Calculated properties

TcOF4 (space group C2/c, no. 15) by r²SCAN+rVV10 (remark: doubtful: two programs disagree under rVV10) → formation energy per atom -2.09 eV atom⁻¹